DFT results

Ti2RuNiBi2 (space group I-42d), +1.6% biaxial strain in the (001) plane, other dimensions held by PET-MAD-S 1.6 (machine-learned potential) => energy relative to the unstrained cell 8.093 meV/atom, mean in-plane stress, positive in tension 4.118 GPa
trigonal magnesium zinc oxide (MgZn2O3) (space group P3m1, trigonal), +2.4% uniaxial strain along [11-20] by rigid-ion Morse (force field) => energy relative to the unstrained cell 1.856 meV/atom, uniaxial stress, positive in tension 2.070 GPa
cubic La-Pt-Bi compound La3Pt3Bi4 (space group I-43d, cubic), -1% biaxial strain in the (001) plane by PET-OMAD-S (machine-learned potential) => energy relative to the unstrained cell 1.608 meV/atom, mean in-plane stress, positive in tension -1.027 GPa
SrGeP2O8 (space group C2/m), +1.2% biaxial strain in the (001) plane by SevenNet-l3i5 (machine-learned potential) => energy relative to the unstrained cell 2.333 meV/atom, mean in-plane stress, positive in tension 2.411 GPa
monoclinic Rb4TeSSe4 (space group Cm, monoclinic), +1.6% biaxial strain in the (100) plane by MACE-MPA-0 (machine-learned potential) => energy relative to the unstrained cell 1.123 meV/atom, mean in-plane stress, positive in tension 0.292 GPa
monoclinic C6H4ClNO (space group P21, monoclinic), +2% biaxial strain in the (100) plane by rVV10 => energy relative to the unstrained cell 0.577 meV/atom, mean in-plane stress, positive in tension 0.376 GPa
rhombohedral In3GaTe2Se2 (space group R3m, rhombohedral), +1.2% biaxial strain in the (0001) plane by PET-OMat-S+D3(BJ) (machine-learned potential) => energy relative to the unstrained cell 1.908 meV/atom, mean in-plane stress, positive in tension 0.820 GPa
trigonal barium calcium silver arsenide (BaCaAg2As2) (space group P-3m1, trigonal), +0.75% uniaxial strain along [11-20] by GGA-PBEsol => energy relative to the unstrained cell 0.377 meV/atom, uniaxial stress, positive in tension 0.748 GPa